First-principles data

Ba₂Mg₂As₂O (C2/m)
functional: r2SCAN
energy separation ΔE to the next valence band: 0.01 eV

LuFe₄Al₈ (I4/mmm)
functional: r2SCAN
optical absorption per unit volume of a small spherical particle in water between 400 and 700 nm: 15 μm²/μm³
optical absorption per unit volume of a small spherical particle in water between 700 and 1350 nm: 5.5 μm²/μm³